DFT results

formula	symmetry	functional	remark	top optical phonon [cm⁻¹]
La2AlGa	Amm2	DFT (PBEsol)	without LO-TO splitting	286